Simulation summary

| formula | case | functional | remark | result |
|---|---|---|---|---|
| OH-terminated amorphous Al₂O₃ (7.2 OH nm⁻²) | surface O atom (bonded to 3 Al; accepting an H bond from O; 2.9 Å below the adsorbate-free surface's top heavy atom) beside intact adsorbed TiBr4, coverage 0.90 × 10¹⁴ cm⁻² | r2SCAN on r2SCAN+rVV10 geometries | one small patch, and a learned potential made the glass; the surface is metastable, as it has a lower form; partly dissociated, with a bond stretched by over 18%; a bond of the surface opens | ground-state Bader charge of O -1.64 e; atoms-in-molecules (AIM) charge on O with the core vacancy present and its charge counted -0.94 e |
| amorphous SiO₂ surface with an OH density of 4.1 nm⁻² | reaction C4H10O3P* + H* → BuPO3H2 at a full inhibitor layer of butylphosphonic acid (bound by BuPO3H2 + OH* → PC4H10O3* + H2O; 3.4 per nm²), A = 1.45 nm² per cell | transition-state theory on HSE06-D3(BJ)//r2SCAN+rVV10 | r2SCAN+rVV10 missed its lab check on layers' densities and losses; one patch of a glass that a learned potential made; the slab has a lower form | Arrhenius activation energy in the forward direction at 250 °C 2.27 eV; lg(k_forward/s⁻¹) at 250 °C -8.2 |